cubic diamond (carbon), Al-vacancy complex (V_{C}–Al_{C}), spin magnetic moments of 2 and 1 μB in charge states -1 and -2, respectively; DD-r2SCAN (remark: such values missed their lab check); emission width at 0 K (electron capture at charge -1): 0.22 eV; emission width at 0 K (hole capture at charge -2): 0.10 eV
diamond-cubic germanium, B-vacancy complex (V_{Ge}–B_{Ge}), spin magnetic moments of 0 and 1 μB in charge states -1 and -2, respectively; HISS (remark: the spin is unsure; the pair isn't bound at some charges; such values missed their lab check); emission width at 0 K (electron capture at charge -1): 0.09 eV; emission width at 0 K (hole capture at charge -2): 0.06 eV
β-gallium oxide, vacancy–Be defect pair (V_{O}–Be_{Ga}), with the Ga site 6-coordinated by O (⟨d⟩ = 2.00 Å) and the O site 3-coordinated by Ga (⟨d⟩ = 1.87 Å), net spin moment 1 μ_B at q = 0, 0 μ_B at q = -1, q = 0 metastable; HISS (remark: one charge is never the lowest (negative U); the host also self-traps holes; such values missed their lab check); emission width at 0 K (hole capture at charge -1): 0.55 eV
periclase (magnesium oxide), interstitial H atom, spin magnetic moments of 1 and 0 μB in charge states 0 and -1, respectively; DD-r2SCAN (remark: one charge is never the lowest (negative U); such values missed their lab check); emission width at 0 K (hole capture at charge -1): 0.82 eV
wurtzite AlN in P63mc, Hf on Al's site next to a vacancy of N, net spin 0 μB at charge +2 and 1 μB at charge +1; DD-r2SCAN (remark: the pair isn't bound at some charges; such values missed their lab check); emission width at 0 K (electron capture at charge +2): 0.51 eV; emission width at 0 K (hole capture at charge +1): 0.51 eV
monoclinic hafnium oxide in P2_1/c, oxygen divacancy (V_{O}–V_{O}), O sites with 4 Hf ligands, mean bond length 2.20 Å, and 4 Hf ligands, mean bond length 2.20 Å, net spin moment 0 μB when the charge is -2 and 1 μB when it is -3; r²SCAN (remark: the spin is unsure; one charge would lose its carrier to a band; the host also self-traps holes; such values missed their lab check); emission width at 0 K (hole capture at charge -3): 0.41 eV
c-silicon, C–N defect pair (C_{i}–N_{Si}), spin magnetic moments of 0 and 1 μB in charge states +1 and 0, respectively; HISS (remark: such values missed their lab check); emission width at 0 K (hole capture at charge 0): 0.20 eV
4H-SiC in P63mc, Si on C's site next to interstitial F, on the quasi-cubic site of C, net spin 1 μB at charge +2 and 0 μB at charge +1, in a metastable form at charge +1; r²SCAN (remark: one charge is never the lowest (negative U); one charge would lose its carrier to a band; such values missed their lab check); emission width at 0 K (electron capture at charge +2): 0.47 eV
HZO in Pc, vacancy–Si defect pair (V_{O}–Si_{Hf}), 2Hf+1Zr-coordinated O site (mean 2.11 Å), net spin polarization 0 μB in the +2 charge state and 1 μB in the +1 charge state; HISS (remark: one charge is never the lowest (negative U); the host also self-traps holes; such values missed their lab check); emission width at 0 K (hole capture at charge +1): 0.52 eV
α-alumina in R-3c, Nb at the Al position, spin magnetic moments of 0 and 1 μB in charge states +2 and +1, respectively; DD-r2SCAN (remark: such values missed their lab check); emission width at 0 K (electron capture at charge +2): 0.77 eV; emission width at 0 K (hole capture at charge +1): 0.76 eV
wurtzite gallium nitride, vacancy–Be defect pair (V_{N}–Be_{Ga}), spin magnetic moments of 0 and 1 μB in charge states +2 and +1, respectively; r²SCAN (remark: one charge is never the lowest (negative U); such values missed their lab check); emission width at 0 K (electron capture at charge +2): 0.40 eV
cubic indium oxide, Zn at the In position, 6-coordinate In site, mean In–O bond length 2.19 Å, spin-only moments 1 μB (charge 0) and 0 μB (charge -1), charge 0 in a higher-lying local minimum; HSE06 (remark: the same atoms are lower as another defect; such values missed their lab check); emission width at 0 K (electron capture at charge 0): 0.55 eV
zirconium silicate in I4_1/amd, P at the Si position, spin magnetic moments of 0 and 1 μB in charge states +1 and 0, respectively; HISS (remark: one charge is never the lowest (negative U); such values missed their lab check); emission width at 0 K (hole capture at charge 0): 0.60 eV
hexagonal lanthanum oxide, C at the O position, spin state with total moment 1 μB for defect charge +1 and 2 μB for defect charge 0, metastable form of the defect at charge +1; r²SCAN (remark: one charge is never the lowest (negative U); a lower electronic state was found; such values missed their lab check); emission width at 0 K (electron capture at charge +1): 0.41 eV
wurtzite ZnO in P63mc, N on O's site next to a vacancy of Zn, net spin 2 μB at charge -1 and 1 μB at charge -2; DD-r2SCAN (remark: one charge is never the lowest (negative U); such values missed their lab check); emission width at 0 K (hole capture at charge -2): 0.36 eV
monoclinic zirconia in P2_1/c, Tc at the Zr position, spin magnetic moments of 2 and 3 μB in charge states +1 and 0, respectively; DD-r2SCAN (remark: the host also self-traps holes; such values missed their lab check); emission width at 0 K (hole capture at charge 0): 0.46 eV
cubic yttrium oxide in Ia-3, Bi at the Y position, on Y bonded to 6 O at 2.28 Å on average, magnetization 1 μB per cell at charge +1 and 0 μB per cell at charge 0; HISS (remark: one charge is never the lowest (negative U); such values missed their lab check); emission width at 0 K (electron capture at charge +1): 0.66 eV
beta-silicon nitride, H–Si defect pair (H_{i}–Si_{N}), 3-coordinate N site, mean N–Si bond length 1.73 Å, spin-only moments 0 μB (charge +2) and 1 μB (charge +1), charge +1 in a higher-lying local minimum; DD-r2SCAN (remark: one charge is never the lowest (negative U); the pair isn't bound at some charges; such values missed their lab check); emission width at 0 K (electron capture at charge +2): 0.54 eV; emission width at 0 K (hole capture at charge +1): 0.63 eV
rhombohedral LaAlO3 in R-3c, vanadium (V, which isn't a vacancy) on Al's site, net spin 2 μB at charge 0 and 3 μB at charge -1; HISS (remark: such values missed their lab check); emission width at 0 K (hole capture at charge -1): 0.58 eV